Calculated properties

With PBEsol, we obtain for PtRh2Cd [Cmmm] a formation energy per atom of 0.0 eV/atom.
With PBEsol, we obtain for Lu₂InBiO₆ [R3, No. 146] a formation energy per atom of -2.5 eV/atom.
Calculations on CdIn₂PbO₆ [R3, No. 146] with r2SCAN+rVV10 yield a formation energy per atom of -1.5 eV/atom.
Calculations on ZrNbSe₂Te₂ [P2/m, No. 10] with rVV10 yield a formation energy per atom of -0.8 eV/atom.
Calculations on Ca₃ZnAl₃Ga₂ [P6̄2m, No. 189] with r2SCAN+D3(BJ) (remark: doubtful: it includes the strain energy of another functional's geometry) yield a formation energy per atom of -0.4 eV/atom.
Calculations on Co₇Cu [Fm3̄m, No. 225] with LDA yield a formation energy per atom of 0.1 eV/atom.
Calculations on Cs₃AsO₄ [P6₃, No. 173] with SevenNet-0 (machine-learned potential) yield a formation energy per atom of -1.7 eV/atom. When Cs3AsO4 (phase not stated) is measured, the formation enthalpy is -1668.5 kJ/mol (298.15 K).
Calculations on PtCuGa₄ [P4/mmm, No. 123] with PET-OMat-S (machine-learned potential) yield a formation energy per atom of -0.3 eV/atom.
Calculations on Ca₄Au₄AsP₃ [Fmm2, No. 42] with AM05 yield a formation energy per atom of -0.9 eV/atom.
Calculations on LaAg₃Si [I4mm, No. 107] with r2SCAN+SOC yield a formation energy per atom of -0.3 eV/atom.
With r2SCAN, we obtain for cubic MgSiO₃ perovskite a formation energy per atom of -2.6 eV/atom. In experiments on MgSiO3 (enstatite (orthorhombic), Pbca), the formation enthalpy is -3.2063 eV/atom (298.15 K).
Calculations on Ga2TeSe [P4mm] with LDA yield a formation energy per atom of -0.3 eV/atom.
With PBEsol, we obtain for LiAgSO4 [I-4] a formation energy per atom of -1.4 eV/atom.
With rSCAN, we obtain for LaYSc2Sb2 [Imma] (remark: doubtful: it includes the strain energy of another functional's geometry) a formation energy per atom of -1.0 eV/atom.
With PET-OMAD-S (machine-learned potential), we obtain for CaRuSi₂ [P4/mmm, No. 123] a formation energy per atom of -0.5 eV/atom.
Calculations on Li3AgBr3I [Cm] with PET-OMat-S (machine-learned potential) yield a formation energy per atom of -1.3 eV/atom.
With LDA, we obtain for MgZr3N [Pmmm] a formation energy per atom of -1.0 eV/atom.
Calculations on Ta₄Co₃ [P6/mmm, No. 191] with vdW-DF-C09 yield a formation energy per atom of -0.2 eV/atom.
With MACE-MPA-0 (machine-learned potential), we obtain for Ag₃Cu [P4/mmm, No. 123] a formation energy per atom of 0.1 eV/atom.
With PET-OMat-S (machine-learned potential), we obtain for ScTiRe4 [F-43m] a formation energy per atom of -0.2 eV/atom.
With r2SCAN, we obtain for MoPt [P4/mmm, No. 123] a formation energy per atom of -0.3 eV/atom.
With r2SCAN+rVV10, we obtain for Cs₂TeBr₃Cl₃ [Cm, No. 8] a formation energy per atom of -1.5 eV/atom.
With LDA, we obtain for Ca₄NPTe [Cmcm, No. 63] a formation energy per atom of -1.4 eV/atom.
Calculations on YPtSb [F4̄3m, No. 216] with PBEsol yield a formation energy per atom of -1.2 eV/atom.